Calculated properties

cobalt disilicide (CoSi₂) in Fm-3m, #225, W_{Si}
functional: LAK + defect scattering theory
remark: not checked against measurements
residual resistivity increase per at.% of defects, dilute limit: 12.1 μΩ cm per at.%

MoSi2 in I4/mmm, V on Si's site
functional: RPBE + defect scattering theory
remark: not checked against measurements; only the initial slope, as a whole at.% may add far less; may not be converged with the cell's size
Tr(Δρ0)/(3c) (c → 0): 36.4 μΩ cm per at.%

titanium disilicide (TiSi₂) in Fddd, #70, Co_{Ti}, a < b < c axis setting
functional: r2SCAN + defect scattering theory
remark: not checked against measurements
Tr(Δρ0)/(3c) (c → 0): 36.7 μΩ cm per at.%
a-axis residual resistivity per atomic percent in the dilute limit: 32.8 μΩ cm per at.%
b-axis residual resistivity per atomic percent in the dilute limit: 36.4 μΩ cm per at.%
c-axis residual resistivity per atomic percent in the dilute limit: 40.9 μΩ cm per at.%

cobalt monosilicide (CoSi) in P2₁3, #198, P_{Si}
functional: r2SCAN + defect scattering theory
remark: not checked against measurements; only the initial slope, as a whole at.% may add far less; may not be converged with the cell's size
residual resistivity increase per at.% of defects, dilute limit: 50.2 μΩ cm per at.%

NiAl in Pm-3m, W on Al's site
functional: LAK + defect scattering theory
remark: not checked against measurements
residual resistivity increase per at.% of defects, dilute limit: 13.2 μΩ cm per at.%

W in Im-3m, I on W's site
functional: LAK + defect scattering theory
remark: spin-orbit coupling would change it
residual resistivity increase per at.% of defects, dilute limit: 10.6 μΩ cm per at.%

nickel monosilicide (NiSi) in Pnma, #62, substitutional O (O_Si) in the off-centre configuration
functional: LAK + defect scattering theory
remark: not checked against measurements
Tr(Δρ0)/(3c) (c → 0): 31.9 μΩ cm per at.%